crystal	space group	case	functional	E_f [eV]
Ba3(AsO4)2 (barium arsenate)	R-3m, rhombohedral	neutral V_O, at the O-rich extreme	r2SCAN	2.99